{"compound": "AuGa3", "space_group": "Fm-3m, No. 225", "method": "DFT-PBE", "E_f [eV/atom]": -0.06}
{"compound": "Cu2SnP2Cl2", "space_group": "Fmm2", "method": "DFT (LDA)", "remark": "doubtful: it includes the strain energy of another functional's geometry", "E_f [eV/atom]": -0.25}
{"compound": "Sn2CO6", "space_group": "C222, No. 21", "method": "DFT (r2SCAN)", "E_f [eV/atom]": -1.15}
{"compound": "Rb2YV5O15", "space_group": "Cmmm, No. 65", "method": "PBE+U", "E_f [eV/atom]": -2.45}
{"compound": "Zr2Ga3Al3", "space_group": "I-4m2, No. 119", "method": "PET-OMAD-S (machine-learned potential)", "E_f [eV/atom]": -0.53}
{"compound": "MnPb", "space_group": "P213", "method": "DFT (LDA)", "remark": "not the ground state; doubtful: it includes the strain energy of another functional's geometry", "E_f [eV/atom]": 0.58}
{"compound": "LaHfNO2", "space_group": "Pmma, No. 51", "method": "MACE-MPA-0+D3(BJ) (machine-learned potential)", "E_f [eV/atom]": -2.94}
{"compound": "LiAlTe2", "space_group": "R3m, No. 160", "method": "rev-vdW-DF2", "E_f [eV/atom]": -0.63}
{"compound": "La2CoTiO6", "space_group": "Fm-3m, No. 225", "method": "DFT (r2SCAN)", "remark": "not the ground state; doubtful: it includes the strain energy of another functional's geometry", "E_f [eV/atom]": -3.14}
{"compound": "HfZr2SiO8", "space_group": "Cm, No. 8", "method": "SCAN", "remark": "doubtful: it includes the strain energy of another functional's geometry", "E_f [eV/atom]": -3.49}
{"compound": "Al7GaN8", "space_group": "P3m1, No. 156", "method": "DFT-PBE", "remark": "doubtful: it includes the strain energy of another functional's geometry", "E_f [eV/atom]": -1.29}
{"compound": "WMoSi2C4", "space_group": "P3m1", "system": "P3m1 order with 10% unlike pairs", "method": "AM05", "remark": "doubtful: it includes the strain energy of another functional's geometry", "E_f [eV/atom]": 0.22}